Computed values

Task: estimate the MS1 result for the (010) surface of K5H3F2 (C2/m) (7.7 Å film).
Answer: calculated band gap 3.03 eV